Relaxed structures from a DFT study of a free-standing (110) film of 6 cation layers cut from rutile (P42/mnm) GeO2; 2×1 cell, bare, doped with 1 Hf for Ge per 36 Å² cell

They can include metastable forms, forms that only their symmetry keeps from distorting, and reference structures, such as a clean host or a free molecule. Many lattices were held, and may come from another functional. Learned potentials proposed many of the starting structures, and made any amorphous part.

A film (23 Ge, 1 Hf and 48 O atoms), relaxed in r2SCAN+rVV10:
72
Lattice="5.7493 0 0 0 6.2284 0 0 0 32.3" pbc="T T F"
O 0.001 3.117 6.993
O 2.875 3.117 6.993
O 1.438 1.159 8.137
O 4.312 1.159 8.137
Ge 1.438 3.116 8.065
Ge 4.312 3.116 8.065
O 1.438 5.074 8.137
O 4.312 5.074 8.137
Ge 0.001 0.002 8.425
Ge 2.875 0.002 8.425
O 0 3.115 9.439
O 2.875 3.115 9.439
O 0 0 10.226
O 2.875 0 10.226
Ge 0 3.114 11.296
Ge 2.875 3.114 11.296
O 1.438 1.89 11.381
O 4.312 1.89 11.381
O 1.438 4.338 11.382
O 4.312 4.338 11.382
Ge 1.438 0 11.472
Ge 4.312 0 11.472
O 0 6.227 12.642
O 2.875 6.227 12.642
O 0 3.113 13.255
O 2.874 3.113 13.255
O 1.437 1.205 14.519
O 4.312 1.205 14.517
Ge 1.437 3.111 14.456
Ge 4.312 3.111 14.455
O 1.437 5.018 14.523
O 4.312 5.017 14.521
Ge 0 6.226 14.565
Ge 2.875 6.226 14.565
O 2.875 3.107 15.681
O 5.748 3.107 15.681
O 2.876 0.002 16.448
O 5.747 0.002 16.448
O 1.437 1.904 17.615
O 4.312 1.905 17.621
Ge 0.001 3.113 17.562
Ge 2.873 3.113 17.562
O 1.437 4.319 17.595
O 4.312 4.318 17.603
Ge 1.437 6.224 17.673
Ge 4.312 6.225 17.679
O 0.005 6.213 18.877
O 2.869 6.213 18.877
O 0.007 3.137 19.483
O 2.866 3.137 19.483
Ge 4.311 3.117 20.636
O 1.437 1.229 20.745
O 4.311 1.237 20.682
Ge 1.437 3.122 20.654
Ge 2.883 0.014 20.848
Ge 5.74 0.014 20.848
O 1.437 5.015 20.803
O 4.311 5.003 20.755
O 2.879 3.087 21.894
O 5.744 3.087 21.894
O 2.94 0.085 22.69
O 5.682 0.085 22.69
Ge 2.884 3.154 23.681
Ge 5.738 3.154 23.681
O 1.437 4.289 23.857
O 4.311 4.314 23.936
Ge 4.311 0.04 24.049
O 4.311 2.005 24.038
O 1.437 2.078 24.119
Hf 1.437 0.047 24.276
O 3.042 6.219 25.307
O 5.58 6.219 25.307

A film (23 Ge, 1 Hf and 48 O atoms), relaxed in r2SCAN+rVV10:
72
Lattice="5.7493 0 0 0 6.2284 0 0 0 32.3" pbc="T T F"
O 2.867 3.116 7.015
O 5.742 3.116 7.015
Ge 1.43 3.117 8.087
Ge 4.304 3.117 8.087
O 1.43 1.16 8.158
O 4.305 1.16 8.158
O 1.43 5.075 8.154
O 4.305 5.075 8.154
Ge 2.868 0.003 8.443
Ge 5.742 0.003 8.443
O 2.867 3.119 9.462
O 5.742 3.119 9.462
O 2.867 0 10.245
O 5.742 0.001 10.245
Ge 2.867 3.116 11.32
Ge 5.742 3.116 11.319
O 1.43 1.892 11.402
O 4.305 1.892 11.402
O 1.43 4.34 11.406
O 4.305 4.34 11.406
Ge 1.43 0.002 11.491
Ge 4.305 0.002 11.491
O 2.867 0.004 12.662
O 5.742 0.004 12.662
O 2.867 3.113 13.276
O 5.742 3.113 13.277
O 1.429 1.209 14.545
O 4.305 1.209 14.545
Ge 1.43 3.115 14.476
Ge 4.305 3.115 14.476
O 1.43 5.021 14.537
O 4.304 5.021 14.537
Ge 2.867 0 14.585
Ge 5.742 0 14.585
O 2.867 3.119 15.698
O 5.742 3.121 15.701
O 2.867 6.22 16.47
O 5.742 6.218 16.472
O 1.43 1.902 17.613
O 4.304 1.902 17.613
Ge 2.867 3.107 17.575
Ge 5.742 3.111 17.581
O 1.435 4.319 17.638
O 4.299 4.319 17.638
Ge 1.431 6.226 17.699
Ge 4.303 6.226 17.699
O 2.867 0.02 18.905
O 5.741 0.001 18.904
O 2.866 3.067 19.504
O 5.741 3.091 19.48
Ge 1.432 3.096 20.663
Ge 4.301 3.096 20.663
O 1.412 1.206 20.823
O 4.32 1.206 20.823
O 1.448 4.992 20.755
O 4.285 4.992 20.755
Ge 2.866 6.226 20.885
Ge 5.741 6.188 20.875
O 2.866 3.124 21.936
O 5.74 3.146 21.859
O 2.865 0.048 22.757
O 5.74 5.976 22.761
Ge 2.863 3.062 23.765
Hf 5.738 3.517 23.781
O 1.407 1.987 24.004
O 4.319 1.987 24.005
Ge 1.478 0.097 24.166
Ge 4.246 0.097 24.169
O 1.672 4.375 24.22
O 4.054 4.375 24.221
O 5.737 6.149 25.171
O 2.861 0.242 25.285

A film (23 Ge, 1 Hf and 48 O atoms), relaxed in r2SCAN+rVV10:
72
Lattice="5.7493 0 0 0 6.2284 0 0 0 32.3" pbc="T T F"
O 2.873 3.115 7.015
O 5.747 3.115 7.015
Ge 1.436 3.115 8.087
Ge 4.31 3.115 8.087
O 1.435 1.157 8.152
O 4.31 1.157 8.152
O 1.435 5.072 8.158
O 4.31 5.072 8.158
Ge 2.873 0.001 8.442
Ge 5.748 0.001 8.442
O 2.873 3.113 9.461
O 5.748 3.113 9.461
O 2.873 0.006 10.244
O 5.748 0.006 10.244
Ge 2.874 3.118 11.319
Ge 5.749 3.118 11.319
O 1.437 1.894 11.406
O 4.311 1.894 11.406
O 1.437 4.342 11.399
O 4.311 4.342 11.399
Ge 1.437 0.004 11.49
Ge 4.311 0.004 11.49
O 0 0.001 12.661
O 2.874 0.001 12.661
O 0 3.122 13.275
O 2.875 3.122 13.276
O 1.438 1.212 14.536
O 4.313 1.212 14.536
Ge 1.438 3.118 14.476
Ge 4.312 3.118 14.476
O 1.438 5.025 14.545
O 4.312 5.025 14.545
Ge 0.001 0.004 14.584
Ge 2.875 0.005 14.584
O 0.001 3.115 15.698
O 2.876 3.112 15.701
O 0.002 0.015 16.469
O 2.876 0.017 16.471
O 1.435 1.915 17.639
O 4.32 1.915 17.639
Ge 0.003 3.126 17.574
Ge 2.877 3.122 17.581
O 1.439 4.332 17.611
O 4.315 4.332 17.611
Ge 1.438 0.007 17.698
Ge 4.316 0.007 17.698
O 2.878 0.005 18.904
O 0.003 6.214 18.905
O 2.878 3.148 19.479
O 0.004 3.171 19.503
Ge 1.438 3.142 20.663
Ge 4.319 3.142 20.662
O 1.423 1.246 20.754
O 4.335 1.246 20.754
O 1.458 5.032 20.825
O 4.299 5.032 20.825
Ge 0.004 0.012 20.885
Ge 2.879 0.051 20.875
O 0.005 3.113 21.936
O 2.879 3.092 21.857
O 2.88 0.264 22.761
O 0.005 6.189 22.758
Hf 2.88 2.716 23.779
Ge 0.006 3.172 23.766
O 1.462 4.247 24.002
O 4.299 4.247 24.003
O 1.197 1.86 24.224
O 4.564 1.86 24.224
Ge 1.39 6.137 24.168
Ge 4.372 6.137 24.169
O 2.881 0.083 25.172
O 0.007 5.991 25.285

A bulk crystal (HfO2), relaxed in r2SCAN+rVV10 with the lattice free:
{"group": "P2_1/c", "cell": {"a": 5.087, "b": 5.183, "c": 5.249, "beta": 99.3}, "sites": [["Hf", "4e", 0.277, 0.0415, 0.208], ["O", "4e", 0.0746, 0.1572, 0.8362], ["O", "4e", 0.4465, 0.7412, 0.9814]]}

A film (23 Ge, 1 Hf and 48 O atoms), relaxed in r2SCAN+rVV10:
72
Lattice="5.7493 0 0 0 6.2284 0 0 0 32.4" pbc="T T F"
O 2.873 3.11 7.018
O 5.748 3.11 7.018
Ge 1.436 3.115 8.09
Ge 4.311 3.115 8.09
O 1.436 1.159 8.168
O 4.311 1.159 8.168
O 1.436 5.074 8.151
O 4.311 5.074 8.151
Ge 2.874 0.001 8.446
Ge 5.748 0.001 8.446
O -0.001 3.122 9.464
O 2.874 3.122 9.464
O 0 6.225 10.247
O 2.874 6.225 10.247
Ge 0 3.114 11.323
Ge 2.875 3.114 11.323
O 1.438 1.89 11.402
O 4.312 1.89 11.402
O 1.438 4.338 11.409
O 4.312 4.338 11.409
Ge 1.438 6.228 11.491
Ge 4.312 6.228 11.491
O 0 0.003 12.658
O 2.875 0.003 12.66
O 0.001 3.112 13.285
O 2.875 3.112 13.285
O 1.436 1.208 14.54
O 4.316 1.208 14.54
Ge 1.438 3.114 14.488
Ge 4.313 3.114 14.488
O 1.436 5.02 14.535
O 4.316 5.02 14.535
Ge 0.001 0 14.573
Ge 2.876 0 14.578
O 0.002 3.115 15.719
O 2.876 3.115 15.717
O 2.877 6.224 16.444
O 0.002 6.224 16.464
O 1.443 1.905 17.647
O 4.312 1.905 17.647
Ge 0.003 3.111 17.609
Ge 2.877 3.111 17.608
O 1.443 4.317 17.653
O 4.312 4.317 17.653
Ge 1.437 6.226 17.681
Ge 4.318 6.226 17.68
O 2.878 6.225 18.845
O 0.003 6.225 18.91
O 0.005 3.102 19.524
O 2.879 3.105 19.574
Ge 1.41 3.104 20.724
Ge 4.35 3.104 20.724
O 1.344 1.273 20.827
O 4.415 1.273 20.827
O 1.342 4.936 20.821
O 4.418 4.936 20.821
Ge 0.005 6.22 20.944
Hf 2.88 6.215 20.957
O 0.006 3.106 22.02
O 2.881 3.108 21.989
O 0.006 6.217 22.823
O 2.882 6.216 22.957
Ge 0.007 3.106 23.81
Ge 2.882 3.106 23.805
O 1.447 1.947 24.117
O 4.317 1.947 24.117
O 1.447 4.263 24.122
O 4.318 4.263 24.122
Ge 1.46 6.22 24.278
Ge 4.309 6.221 24.275
O 0.009 6.222 25.316
O 2.885 6.222 25.382

A film (23 Ge, 1 Hf and 48 O atoms), relaxed in r2SCAN+rVV10:
72
Lattice="5.7493 0 0 0 6.2284 0 0 0 32.2" pbc="T T F"
O 0.002 3.124 6.978
O 2.877 3.124 6.978
Ge 1.44 3.124 8.05
Ge 4.314 3.124 8.05
O 1.44 1.166 8.122
O 4.314 1.166 8.123
O 1.44 5.081 8.121
O 4.314 5.081 8.122
Ge 0.003 0.009 8.41
Ge 2.877 0.009 8.41
O 0.003 3.124 9.424
O 2.877 3.124 9.424
O 0.004 0.006 10.212
O 2.877 0.006 10.212
Ge 0.002 3.121 11.28
Ge 2.878 3.121 11.28
O 1.44 1.897 11.367
O 4.315 1.896 11.363
O 1.44 4.344 11.37
O 4.315 4.345 11.366
Ge 1.44 0.006 11.461
Ge 4.315 0.006 11.458
O 0.001 0.007 12.63
O 2.88 0.007 12.629
O 2.883 3.117 13.236
O 5.749 3.117 13.236
Ge 1.441 3.117 14.424
Ge 4.316 3.117 14.441
O 1.441 1.212 14.5
O 4.316 1.211 14.515
O 1.441 5.023 14.497
O 4.316 5.023 14.513
Ge 0.006 0.003 14.558
Ge 2.876 0.003 14.558
O 0.021 3.118 15.656
O 2.863 3.118 15.656
O 0.024 0.002 16.444
O 2.86 0.002 16.444
O 4.318 1.892 17.502
Ge 2.905 3.116 17.524
Ge 5.732 3.116 17.524
O 4.318 4.34 17.503
Ge 1.442 0.002 17.694
Ge 4.317 0.002 17.67
O 1.443 1.923 17.668
O 1.443 4.309 17.668
O 2.89 0.003 18.89
O 5.745 0.002 18.89
O 3.051 3.116 19.42
O 5.585 3.116 19.419
Hf 1.443 3.116 20.538
O 1.444 1.154 20.823
O 4.318 1.221 20.802
Ge 4.318 3.116 20.755
O 4.318 5.012 20.801
O 1.444 5.079 20.822
Ge 2.893 0.002 20.917
Ge 5.744 0.002 20.917
O 2.943 3.117 22.003
O 5.693 3.117 22.003
O 2.894 0.002 22.77
O 5.743 0.002 22.77
Ge 2.892 3.116 23.793
Ge 5.745 3.116 23.793
Ge 1.444 0.002 24.145
O 1.444 1.96 24.052
O 4.319 1.957 24.119
O 1.444 4.272 24.054
O 4.318 4.276 24.12
Ge 4.318 0.002 24.163
O 0.014 0.002 25.222
O 2.873 0.002 25.222

A film (23 Ge, 1 Hf and 48 O atoms), relaxed in r2SCAN+rVV10:
72
Lattice="5.7493 0 0 0 6.2284 0 0 0 32.3" pbc="T T F"
O 2.871 3.118 7.012
O 5.746 3.118 7.014
Ge 1.434 3.117 8.085
Ge 4.309 3.117 8.085
O 1.434 1.16 8.168
O 4.309 1.16 8.168
O 1.434 5.075 8.168
O 4.309 5.075 8.168
Ge 2.872 0.003 8.459
Ge 5.747 0.003 8.461
O 2.872 3.117 9.454
O 5.746 3.117 9.462
O 2.872 0.003 10.261
O 5.746 0.003 10.263
Ge 2.872 3.117 11.302
Ge 5.746 3.117 11.318
O 1.439 1.892 11.403
O 4.304 1.892 11.403
O 1.439 4.342 11.403
O 4.304 4.342 11.403
Ge 1.436 0.003 11.511
Ge 4.308 0.003 11.511
O 2.871 0.003 12.687
O 5.746 0.003 12.684
O 5.746 3.116 13.245
O 2.871 3.116 13.277
Ge 1.441 3.116 14.458
Ge 4.302 3.116 14.458
Ge 2.871 0.002 14.626
Ge 5.746 0.002 14.623
O 1.432 1.21 14.568
O 4.31 1.21 14.568
O 1.432 5.023 14.566
O 4.309 5.023 14.567
O 5.745 3.117 15.631
O 2.871 3.116 15.732
O 2.87 0 16.502
O 5.744 0 16.539
Hf 5.744 3.115 17.647
O 1.541 1.848 17.718
O 4.199 1.848 17.718
Ge 2.87 3.114 17.665
O 1.541 4.381 17.721
O 4.198 4.381 17.721
Ge 1.466 0 17.776
Ge 4.273 0 17.776
O 2.869 0.001 19.016
O 5.744 0 18.966
O 2.87 3.112 19.645
O 5.744 3.112 19.712
Ge 1.438 3.112 20.844
Ge 4.301 3.112 20.844
O 1.43 1.22 20.896
O 4.309 1.22 20.896
O 1.43 5.004 20.893
O 4.309 5.004 20.894
Ge 2.87 6.226 20.969
Ge 5.745 6.226 20.977
O 2.87 3.112 22.08
O 5.744 3.112 22.098
O 2.87 6.224 22.836
O 5.745 6.224 22.84
Ge 2.87 3.11 23.888
Ge 5.745 3.11 23.889
O 1.435 1.953 24.167
O 4.305 1.953 24.167
O 1.435 4.267 24.17
O 4.306 4.267 24.169
Ge 1.433 6.224 24.216
Ge 4.307 6.224 24.216
O 2.87 6.224 25.288
O 5.745 6.225 25.288

A film (23 Ge, 1 Hf and 48 O atoms), relaxed in r2SCAN+rVV10:
72
Lattice="5.7493 0 0 0 6.2284 0 0 0 32.2" pbc="T T F"
O 2.864 3.115 6.978
O 5.745 3.115 6.978
Ge 4.304 3.114 8.047
O 4.304 1.157 8.135
Ge 1.43 3.114 8.052
O 4.304 5.072 8.134
O 1.43 1.157 8.156
O 1.43 5.071 8.155
Ge 2.87 0 8.443
Ge 5.739 0 8.443
O 2.884 3.115 9.422
O 5.724 3.115 9.423
O 2.888 0 10.244
O 5.721 0 10.244
O 1.429 1.872 11.291
Ge 0.011 3.114 11.269
Ge 2.846 3.114 11.269
O 1.429 4.356 11.294
O 4.303 1.902 11.439
O 4.303 4.327 11.441
Ge 1.43 0 11.483
Ge 4.304 0 11.508
O 0.002 0.001 12.676
O 2.857 0.001 12.676
O 0.143 3.113 13.197
O 2.715 3.113 13.197
Hf 4.303 3.114 14.385
Ge 1.429 3.114 14.544
Ge 0.005 0 14.638
Ge 2.854 0 14.638
O 4.304 1.138 14.595
O 1.429 1.205 14.577
O 1.429 5.023 14.574
O 4.304 5.09 14.592
O 0.065 3.115 15.795
O 2.793 3.115 15.795
O 0.004 6.226 16.521
O 2.858 6.226 16.521
O 1.431 1.896 17.74
O 4.306 1.908 17.674
Ge 0.004 3.113 17.662
Ge 2.858 3.113 17.662
O 1.431 4.329 17.743
O 4.306 4.318 17.676
Ge 4.306 6.227 17.747
Ge 1.432 6.227 17.768
O 2.878 6.227 18.956
O 5.734 6.227 18.956
O 2.876 3.11 19.581
O 5.737 3.11 19.581
Ge 1.433 3.111 20.745
O 1.433 1.22 20.83
O 4.307 1.221 20.839
Ge 4.307 3.111 20.754
O 1.433 5.001 20.828
O 4.307 5.001 20.837
Ge 2.871 6.225 20.916
Ge 5.744 6.225 20.916
O 2.868 3.111 21.995
O 5.747 3.111 21.995
O 2.869 6.223 22.775
O 5.746 6.223 22.775
Ge 2.87 3.109 23.796
Ge 5.746 3.109 23.796
O 1.433 1.952 24.083
O 4.308 1.952 24.081
O 1.433 4.265 24.084
O 4.308 4.265 24.082
Ge 1.433 6.223 24.15
Ge 4.308 6.223 24.149
O 2.871 6.223 25.222
O 5.745 6.223 25.222
